formula; symmetry; system; functional; result
Al4InPAs4; Imm2, No. 44; -; HSE06; computed min. direct gap 2.001 eV
CuAuPt4Co2; P4mm, No. 99; (110) in-plane biaxial strain of +1.5%; PET-OMat-S (machine-learned potential); cell volume per atom 14.5 Å3/atom
NbTaY2O8; P2, No. 3; -; HSE06; "threshold energy for strong absorption (10 per micrometer) 5.872 eV; reflectance at 589 nm 12.52 %; real part of the complex refractive index at 589 nm 2.095; absorption index k at 589 nm 0.000; real part of the complex refractive index at 193 nm 2.912; absorption index k at 193 nm 0.652"
ULi4O5; I4/m, No. 87; (001) plane strained biaxially by +2.25%, remaining dimensions unchanged; r²SCAN+rVV10+SOC; "E_strained − E_unstrained 5.715 meV per atom; mean in-plane stress σ∥ (positive = tensile) 3.839 GPa"